Task: estimate the r2SCAN+rVV10 result for NaBaP [P4/nmm].
Answer: static dielectric constant κ 21